DFT results

Formula  Symmetry  Method  Result
TaTlPS5  C2/m  r²SCAN+rVV10  electrons per atom (filled shells, Tl 6s) 2.0; band centre from the valence band top (filled shells, Tl 6s) -4.79 eV; electrons per atom (filled shells, Tl 6p) 0.8; electrons per atom (filled shells, Ta 5d) 3.7; electrons per atom (filled shells, P 3p) 2.8; electrons per atom (filled shells, S 3p) 4.4
SrIrSn2  Cmcm  r2SCAN  states at the Fermi level 0.43 per eV per atom
Ir2Mg2Ge  C2/c  r2SCAN  absorption of a small sphere in water (400 to 700 nm) 14 μm²/μm³; absorption of a small sphere in water (700 to 1350 nm) 6.0 μm²/μm³
Cr2W  Fd-3m  r2SCAN  mean Bader charge (W) -0.08 e; mean Bader charge (Cr) 0.04 e